formula  case  functional  remark  binding energy (positive if bound) relative to interstitial H 4.9 Å into the 4H-SiC (Fermi level at mid-gap of 4H-SiC) [eV]  binding energy (positive if bound) relative to interstitial H 4.9 Å into the 4H-SiC (Fermi level at the CBM of 4H-SiC) [eV]
P on Si's site with added H near the interface of nitrided SiO2 on the polar faces of 4H-SiC  depth 5.8 Å into 4H-SiC measured from interface 1, the (0001) Si face of 4H-SiC facing nitrided SiO2  r2SCAN meta-GGA  one site in one model; not checked against measurements  0.29  0.46